Computed values

- rhombohedral NbO12P3Ti (R3c): r²SCAN shifted to the HSE06 gap refractive index at 589 nm (across c) 1.87, refractive index at 589 nm (along c) 1.84